Formula  Space group  System  Functional  Result
NiMn2O4  P4122  gap: HSE06, wavelength: 589, thickness: 500  r2SCAN+U with independent particles and HSE06's gap  polarization anisotropy of the absorption onset 0.00 eV; α at λ = 589 nm 0.00 per μm; maximum theoretical power conversion efficiency (PCE) of a solar absorber layer 500 nm thick 14.6 %; ε∞ (IPA) 6.15
Li2In4Se4S  P-3m1  -  r2SCAN with independent particles and HSE06's gap  polarization anisotropy of the absorption onset 1.00 eV; ε∞ (IPA) 6.94; maximum theoretical power conversion efficiency (PCE) of a solar absorber layer 500 nm thick 16.2 %; α at λ = 589 nm 3.83 per μm
MgFeScO4  P4122  gap: HSE06, wavelength: 193, thickness: 500  r2SCAN+U with independent particles and HSE06's gap  polarization anisotropy of the absorption onset 0.03 eV; α at λ = 193 nm 26.57 per μm; maximum theoretical power conversion efficiency (PCE) of a solar absorber layer 500 nm thick 0.0 %; ε∞ (IPA) 3.84; Abbe number 26.3
MgZnGe3Te5  R3m  -  r2SCAN with independent particles and HSE06's gap  polarization anisotropy of the absorption onset 0.09 eV; ε∞ (IPA) 17.30; maximum theoretical power conversion efficiency (PCE) of a solar absorber layer 30 nm thick 24.7 %; α at λ = 589 nm 57.04 per μm
Ge5As4P25  C2  -  r2SCAN+rVV10 with independent particles and HSE06's gap  polarization anisotropy of the absorption onset 1.19 eV; ε∞ (IPA) 11.06; maximum theoretical power conversion efficiency (PCE) of a solar absorber layer 500 nm thick 25.1 %; α at λ = 589 nm 8.50 per μm
KHI2  P21/c  gap: HSE06, wavelength: 589, thickness: 500  r2SCAN with independent particles and HSE06's gap  polarization anisotropy of the absorption onset 0.16 eV; α at λ = 589 nm 0.00 per μm; maximum theoretical power conversion efficiency (PCE) of a solar absorber layer 500 nm thick 0.0 %; ε∞ (IPA) 3.22; Abbe number 19.6
Ga4Ge2As4H5BrCl4  P3m1  -  r2SCAN with independent particles and HSE06's gap  polarization anisotropy of the absorption onset 2.70 eV; ε∞ (IPA) 5.65; maximum theoretical power conversion efficiency (PCE) of a solar absorber layer 500 nm thick 25.5 %; α at λ = 589 nm 2.54 per μm
SiP4SeCl2  P21/c  -  r2SCAN with independent particles and HSE06's gap  polarization anisotropy of the absorption onset 1.70 eV; ε∞ (IPA) 5.85; maximum theoretical power conversion efficiency (PCE) of a solar absorber layer 500 nm thick 31.6 %; α at λ = 589 nm 4.74 per μm